When a C atom (in C9H17HfN2O3; bonded to H, 2 C and Hf; one of 5 alike) of the adsorbed product of the step O-Hf(C5H5)(NMe2)2* + O3 → O-Hf(C5H5)(NMe2)(NMeCH2-OOOH)* (earlier: HfCp(NMe2)3 binds at O-H and loses NMe2 as HNMe2) on α-cristobalite SiO₂(101) surface with 4.9 single silanol groups per nm² (coverage 0.61 per nm²) is calculated with HSE06 ΔSCF on r2SCAN+rVV10 geometries (remark: its lab check passed, but had no case like this; the product may have lower forms), the C 1s XPS peak position on a binding-energy scale zeroed at the adsorbate-free surface's vacuum level and calibrated with one measured line is 290.36 eV.